Computed values

* K2NiF4-type Sr2MnO4: r2SCAN+U G-modulus 85 GPa, modulus of elasticity 212 GPa
* Er2Cu2In in No. 127: r2SCAN with the coupling to phonons r2SCAN Sommerfeld coefficient 14.68 mJ/(mol K²)
* HgZn2PdO4 in No. 10, temperature: 300: Boltzmann equation in PET-MAD, on a structure that the potential relaxed and DFT didn't fractional contribution of the wave-like channel to κ_ph at T = 300 K from the BTE using a machine-learning potential (MLP) 0.75 %, four-phonon scattering fraction for heat-carrying phonons at 300 K (BTE, MLIP) 9.9 %, mean free path above which phonons carry half of the heat at 300 K (Boltzmann transport, machine-learned potential) 34.8 nm, κ_L along a at 300 K (MLIP, BTE) 10.68 W/mK, BTE-calculated LTC along the b axis at 300 K using a machine-learning force field (MLFF) 23.77 W/mK, κ_L along c at 300 K (MLIP-BTE) 9.89 W/mK
* InGeTe in No. 166: r2SCAN+rVV10 G-modulus 19 GPa, modulus of elasticity 46 GPa
* CuAl2-type Ta2Ni(111) slab in No. 140, no spin: r2SCAN electron work function 4.23 eV
* LaZnGa2AlP4O in P3m1: PBEsol theoretical minimum direct band gap 1.48 eV
* ZnBe2S3 in No. 44: HSE06 theoretical band gap 3.97 eV
* monoclinic monocalcium gallate: r2SCAN phonon mean free path at which the normalized cumulative κ_L reaches 0.5 (BTE with r2SCAN, T = 300 K) 29.9 nm, four-phonon scattering rate of heat-carrying phonons normalized to their total rate at 300 K (Boltzmann equation, r2SCAN functional) 14.9 %
* Ge2AsTe in No. 166: r2SCAN+rVV10 G-modulus 31 GPa, modulus of elasticity 80 GPa
* AgBiO2 in No. 11: r2SCAN G-modulus 17 GPa, modulus of elasticity 45 GPa
* Cd2Ge3TeS5 in Cc: r2SCAN net magnetization 0.00 μB per atom
* chalcopyrite CdSiSb2: G0W0@r2SCAN (with r2SCAN's spin-orbit coupling added) theoretical G0W0+SOC direct band gap 0.79 eV, theoretical difference between the direct and fundamental band gaps (G0W0+SOC) 0.00 eV
* VMo3O11F in No. 7: r2SCAN G-modulus 30 GPa, modulus of elasticity 72 GPa
* Be2SiO4 in R-3, temperature: 300, grain: 20: Boltzmann equation in PET-MAD, on a structure that the potential relaxed and DFT didn't Tr(κ_L)/3 at 300 K (BTE, ML interatomic potential) 60.03 W/mK, lattice thermal conductivity (LTC) along the highest-LTC direction, MLFF-based BTE, 300 K 81.02 W/mK, lattice thermal conductivity along the least conductive direction at 300 K (BTE, machine-learned potential) 49.53 W/mK, ratio of κ_L along the most conductive direction to that along the least conductive at 300 K (Boltzmann transport, ML interatomic potential) 1.64, isotopically pure mean κ_L at 300 K (MLIP, BTE) 60.55 W/mK, phonon ⟨Γ/ω⟩ at 300 K (MLIP, BTE) 0.29 %
* Zr3Zn in No. 129, spin-orbit: if heavy: r2SCAN with the coupling to phonons Sommerfeld coefficient γ (r2SCAN, SOC-corrected where applicable) 16.16 mJ/(mol K²)
* LiMg3Pd2AgSn3 in No. 156: r2SCAN+rVV10 mean atomic volume 19.6 Å^3/atom